Ge, In–vacancy pair (V_Ge–In_Ge), at the measured lattice, charge -1, atom: Ge with 3 Ge at 2.46 to 2.49 Å and 1 In at 2.83 Å, 2.2 Å from the defect
functional: HSE06 ΔSCF on r2SCAN geometries
remark: such values missed their lab check; the ground state's spin is unsure; one k-point can split like atoms by about 0.3 eV
Ge 2p binding energy shift with respect to the pristine bulk: -0.79 eV

pseudomorphic Si0.5Ge0.5 on Si(001), Ge atom (bonded to 2 Ge at 2.46 Å and 1 Si at 2.46 Å; 3.6 Å from the defect's centre; 4.7 Å into the Si0.5Ge0.5 from the interface) at a Si vacancy (charge -2; 2.1 Å into the Si0.5Ge0.5 from the interface) in a stack
functional: HSE06 ΔSCF
remark: atoms' shifts narrowly missed their lab check; one small model of the interface
Ge 2p BE shift (reference: mean line position inside defect-free Si0.5Ge0.5): -0.94 eV

α-quartz GeO2 (P3121, No. 152), H-vacancy pair (H_i–V_Ge), charge -3, atom: Ge with 5 O at 1.78 to 1.92 Å and 1 Ge at 2.69 Å, 1.9 Å from the defect
functional: r2SCAN ΔSCF
remark: such values missed their lab check; an unsure alignment
Ge 2p binding energy shift with respect to the pristine bulk: -2.03 eV
initial-state contribution to the Ge 2p core-level shift relative to the perfect crystal: -1.94 eV

SiO2 on strained Si0.5Ge0.5(001) lattice-matched in plane to Si, Ge atom (bonded to 2 Si at 2.41 to 2.58 Å and 2 Ge at 2.45 to 2.46 Å; 4.2 Å from the defect's centre; 7.7 Å into the Si0.5Ge0.5 from the other interface) at interstitial H (charge -1; 7.9 Å into the Si0.5Ge0.5 from the interface) in a stack
functional: HSE06 ΔSCF
remark: atoms' shifts narrowly missed their lab check; one small model of the interface; the alloy is an ordered stand-in
Ge 2p BE shift (reference: mean line position inside defect-free Si0.5Ge0.5): -0.71 eV